{"compound": "In5Sn", "space_group": "R32", "system": "neutral In vacancy (next to 9 In and 3 Sn), 24-atom cell", "method": "DFT (PBEsol)", "mean radial shift ⟨Δr⟩ of the defect's first neighbours (negative if inward) [angstrom]": -0.067, "largest displacement of a host atom [angstrom]": 0.138}
{"compound": "InAl3P2As2", "space_group": "P1", "system": "neutral Al vacancy (site 1 of 3), 32-atom cell", "method": "DFT (PBEsol)", "mean radial shift ⟨Δr⟩ of the defect's first neighbours (negative if inward) [angstrom]": -0.570, "largest displacement of a host atom [angstrom]": 2.153}